{"formula": "Cu2Al3", "sg": "P-3m1", "case": "neutral C interstitial, 30-atom cell", "xc": "RPBE", "electronic density of states near the Fermi level (within about 0.4 eV) [states/eV per atom]": 0.288}